{"compound": "cubic CsAgSn2(110) slab", "space_group": "Fd-3m, cubic", "method": "DFT-r2SCAN", "E_surf [J/m^2]": 0.4}
{"compound": "Co3O2F4", "space_group": "P42/mnm", "system": "(110) surface", "method": "DFT-r2SCAN", "E_surf [J/m^2]": 0.8}
{"compound": "Ni3CuAl4", "space_group": "P4/mmm", "system": "(104) surface, no spin", "method": "DFT-r2SCAN", "E_surf [J/m^2]": 1.6}
{"compound": "cubic NaBaAlTeO6(311) slab", "space_group": "F-43m, cubic", "method": "DFT-r2SCAN", "remark": "may be polar", "E_surf [J/m^2]": 1.1}
{"compound": "rhombohedral rubidium metaphosphate (RbPO3)", "space_group": "R3m, rhombohedral", "system": "(01-15) surface plane", "method": "DFT-r2SCAN", "E_surf [J/m^2]": 0.1}
{"compound": "orthorhombic K4Si2(OH)F11(110) slab", "space_group": "P212121, orthorhombic", "method": "DFT-r2SCAN", "E_surf [J/m^2]": 0.2}
{"compound": "SrTe", "space_group": "P4/nmm", "system": "(102) surface", "method": "r2SCAN+rVV10", "E_surf [J/m^2]": 0.5}
{"compound": "LaMoN3", "space_group": "R3c", "system": "(02-21) surface", "method": "DFT-PBEsol", "E_surf [J/m^2]": 1.4}
{"compound": "orthorhombic AgSbTe(210) slab", "space_group": "Pnma, orthorhombic", "method": "r2SCAN+rVV10", "E_surf [J/m^2]": 0.4}
{"compound": "orthorhombic Zr4PtSi4(100) slab", "space_group": "Amm2, orthorhombic", "method": "DFT-r2SCAN", "E_surf [J/m^2]": 1.9}
{"compound": "hexagonal CaBe3O4(10-10) slab", "space_group": "P-62c, hexagonal", "method": "DFT-r2SCAN", "remark": "perhaps lowered by a distortion", "E_surf [J/m^2]": 1.1}
{"compound": "tetragonal YMnC(103) slab", "space_group": "P42/nnm, tetragonal", "method": "DFT-r2SCAN", "E_surf [J/m^2]": 1.7}